First-principles data

When the reaction PHC(CH3)3* → PH* + H* + CH2C(CH3)2(g) (β-hydride elimination; the group's β H atom goes to a surface P atom that is bonded to its site) at two bonded surface atoms (Ga-PHC(CH3)3 and P-H) on otherwise bare GaP(110) (1.25 nm² cell) is calculated with transition-state theory on RPBE//r2SCAN+rVV10 (remark: not checked against measurements), the decadic logarithm of the kinetic constant for passing over the barrier, k in s⁻¹, at 400 °C is -7.0, the decadic logarithm of the kinetic constant for passing over the barrier, k in s⁻¹, at 550 °C is -3.3 and the decadic logarithm of the kinetic constant for passing over the barrier, k in s⁻¹, at 700 °C is -0.7.
When the reaction SiH3(NiPr2) → SiH3* + NiPr2* (dissociative adsorption) on bare silicon (100) surface with p(2×2) buckled dimers (1.18 nm² cell) is calculated with transition-state theory on rev-vdW-DF2//r2SCAN+rVV10 (remark: r2SCAN+rVV10 missed its lab check on barriers; the path was followed in a higher electronic state), the log10(k/s⁻¹) from the adsorbed state at 100 °C is 8.5, the log10(k/s⁻¹) from the adsorbed state at 200 °C is 9.3, the log10(k/s⁻¹) from the adsorbed state at 300 °C is 9.8 and the log10(k/s⁻¹) from the adsorbed state at 400 °C is 10.2.
We ran transition-state theory on r2SCAN+rVV10 on the reaction W(CO)5* → W(CO)4* + CO* (further dissociation; following W(CO)6 → W(CO)5* + CO*; the grafted W is bonded to four Pt of the surface) on bare Pt(111) surface (1.07 nm² cell) (remark: not checked against measurements; its electronic state is in doubt) and found that its decadic logarithm of the kinetic constant for passing over the barrier, k in s⁻¹, at 100 °C is 10.1, its decadic logarithm of the kinetic constant for passing over the barrier, k in s⁻¹, at 200 °C is 10.7, its decadic logarithm of the kinetic constant for passing over the barrier, k in s⁻¹, at 300 °C is 11.1 and its decadic logarithm of the kinetic constant for passing over the barrier, k in s⁻¹, at 400 °C is 11.3.
When the reaction SiH2Cl* + H* → SiH2* + HCl(g) (elimination from an adsorbed fragment; the group's Cl leaves with the other site's H) at the two atoms of one dimer (Ge-SiH2Cl and Ge-H) on otherwise H-passivated Ge(001)-2×1 surface (2.56 nm² cell) is calculated with transition-state theory on rev-vdW-DF2//r2SCAN+rVV10 (remark: not checked against measurements; a lower path may exist), the log₁₀ of the first-order rate constant for crossing the barrier from the start of the path, in s⁻¹, at 300 °C is -6.8, the log₁₀ of the first-order rate constant for crossing the barrier from the start of the path, in s⁻¹, at 400 °C is -3.8 and the log₁₀ of the first-order rate constant for crossing the barrier from the start of the path, in s⁻¹, at 500 °C is -1.5.
When the reaction O-SiH2(NHtBu)* + N2O → O-SiH(NHtBu)(OH)* + N2 (oxidant's insertion; following O-H* + SiH2(NHtBu)2 → O-SiH2(NHtBu)* + tBuNH2; the grafted Si is bonded to one O of the surface) on α-cristobalite SiO2(101) with 4.9 single silanols per nm² (1.63 nm² cell) is calculated with transition-state theory on HSE06-D3(BJ)//r2SCAN+rVV10 (remark: not checked against measurements; a lower path may exist), the log10(k/s⁻¹) from the adsorbed state at 300 °C is -5.5 and the log10(k/s⁻¹) from the adsorbed state at 400 °C is -2.7.
We ran transition-state theory on r2SCAN+rVV10 on the ligand transfer F* + ZrCl4 → Cl* + ZrFCl3, which hands Cl to a top Zn atom (originally bonded to 4 F and 1 O) on fluorinated w-ZnO(10-10) (11.9 F/nm²) (1.34 nm² cell) (remark: this method missed its lab check on barriers; a higher saddle may lie on the way; other bonds change too; the products lie above the transition state; the surface is metastable, as it has a lower form) and found that its log10(k/s⁻¹) from the adsorbed state at 150 °C is 9.1, its log10(k/s⁻¹) from the adsorbed state at 250 °C is 9.9 and its log10(k/s⁻¹) from the adsorbed state at 350 °C is 10.5.
We ran transition-state theory on r2SCAN+rVV10 on the etch step *Ru + *Br → RuBr(g) (the Ru is an adatom, and takes Br from the terrace) on Ru(10-10) with 1.1 Br per nm² on its terrace (0.92 nm² cell) (remark: not checked against measurements; another form of the site takes a further ligand with no barrier; its electronic state is in doubt; r2SCAN+rVV10's magnetism here may be an artefact; the products lie above the transition state) and found that its decimal logarithm of the rate constant for surmounting the barrier (s⁻¹) at T = 25 °C is 5.6, its decimal logarithm of the rate constant for surmounting the barrier (s⁻¹) at T = 250 °C is 8.6 and its decimal logarithm of the rate constant for surmounting the barrier (s⁻¹) at T = 600 °C is 10.1.
When the reaction SiH2CH3* → SiH2* + CH3* (decomposition of an adsorbed fragment; the group's CH3 moves to a surface Si atom that is two bonds from its site, and its Si atom bonds to a surface Ge atom that is two bonds from its site) at the two atoms of one dimer (Si-SiH2CH3 and Si-H) on otherwise clean Si0.5Ge0.5(001)-(2×1) coherently strained to Si (−2.0% strain) (2.36 nm² cell) is calculated with transition-state theory on RPBE//r2SCAN+rVV10 (remark: r2SCAN+rVV10 missed its lab check on barriers; a lower path may exist; a state with two lone dangling bonds may have a lower, spin-polarized form; may be too high, as neighbouring dimers tilt alike at a saddle; one random arrangement of the alloy; the reference surface relaxed to a lower form), the decadic logarithm of the kinetic constant for passing over the barrier, k in s⁻¹, at 400 °C is 2.2, the decadic logarithm of the kinetic constant for passing over the barrier, k in s⁻¹, at 600 °C is 4.5, the decadic logarithm of the kinetic constant for passing over the barrier, k in s⁻¹, at 800 °C is 5.9 and the decadic logarithm of the kinetic constant for passing over the barrier, k in s⁻¹, at 1000 °C is 6.9.
When the etch step (*N)Si(OH)3 + H2O(g) + H2O(g) → *NH + H2O(g) + Si(OH)4(g) (H2O breaking the last Si-N back bond, with a second H2O as the proton's relay; once the site has reacted with 2 H2O) on amorphous Si3N4 substrate covered with NH2 at 4.3 per nm² and NH at 4.3 per nm² (at the Si that starts bonded to O at 1.63, O at 1.64, O at 1.64 and N at 1.71 Å, whose 1.71 Å bond breaks, 1.16 nm² cell) is calculated with transition-state theory on r2SCAN+rVV10 (remark: this method missed its lab check on barriers; its edge-sharing tetrahedra may be unusually reactive; one patch of a glass that a learned potential made; one site of one small amorphous model; the surface is metastable, as it has a lower form), the log10(k/s⁻¹) for barrier crossing from the adsorbed state at 25 °C is -16.5, the log10(k/s⁻¹) for barrier crossing from the adsorbed state at 250 °C is -4.7 and the log10(k/s⁻¹) for barrier crossing from the adsorbed state at 600 °C is 1.6.
We ran transition-state theory on HSE06-D3(BJ)//r2SCAN+rVV10 on the reaction C-H* + ZnEt2 → C-ZnEt* + C2H6 (ligand exchange on a hydrogen-ended surface) on H-terminated diamond(111) with one H on each top C atom (0.88 nm² cell) (remark: not checked against measurements) and found that its log10(k/s⁻¹) from the adsorbed state at 300 °C is -11.0 and its log10(k/s⁻¹) from the adsorbed state at 400 °C is -7.5.
We ran transition-state theory on HSE06-D3(BJ)//r2SCAN+rVV10 on the reaction O-AlMe2* + H2O → O-AlMe(OH)* + CH4 (co-reactant's ligand exchange; following O-H* + AlMe3 → O-AlMe2* + CH4; the grafted Al is bonded to one O and one OH of the surface) on amorphous Ta2O5 surface with 4.7 OH groups per square nanometer (1.27 nm² cell) (remark: r2SCAN+rVV10 missed its lab check on barriers; a lower path may exist; one patch of a glass that a learned potential made) and found that its log10(k/s⁻¹) from the adsorbed state at 300 °C is 3.3 and its log10(k/s⁻¹) from the adsorbed state at 400 °C is 4.6.
When the reaction Br* + H* → HBr(g) (recombinative desorption) at the two atoms of one dimer (Ge-Br and Sn-H) on clean Ge(001)-(2×1) apart from the reaction site (2.56 nm² cell) is calculated with transition-state theory on RPBE//r2SCAN+rVV10 (remark: r2SCAN+rVV10 missed its lab check on barriers), the decadic logarithm of the kinetic constant for passing over the barrier, k in s⁻¹, at 300 °C is 2.7, the decadic logarithm of the kinetic constant for passing over the barrier, k in s⁻¹, at 400 °C is 4.2 and the decadic logarithm of the kinetic constant for passing over the barrier, k in s⁻¹, at 500 °C is 5.4.